pristine TiN(100) against an amorphous SiO2 surface carrying 4.1 OH groups per nm², initial uptake of (cyclopentadienyl)indium after the inhibitor (dimethylamino)trimethylsilane (100 Pa; a full layer wherever it stays), under 10 Pa of precursor; transition-state theory on optB88-vdW//r2SCAN+rVV10 (no better than guessing on published processes) (remark: r2SCAN+rVV10 missed its lab check on sticking probabilities; first steps on ideal surfaces, not a film's selectivity; one patch of a glass that a learned potential made; the limits are for a further step that takes 1 s or no time; the reference surface relaxed to a lower form; the slab has a lower form; this approach missed its lab check on selectivity; uptake on SiO2 may be too high; uptake on TiN(100) may be too low); lower limit of log10 of the uptake rate on TiN(100) over that on SiO2 (150 °C) 10.6; lower limit of log10 of the uptake rate on TiN(100) over that on SiO2 (250 °C) 6.1; upper limit of log10 of the uptake rate on TiN(100) over that on SiO2 (150 °C) 13.7; upper limit of log10 of the uptake rate on TiN(100) over that on SiO2 (250 °C) 11.1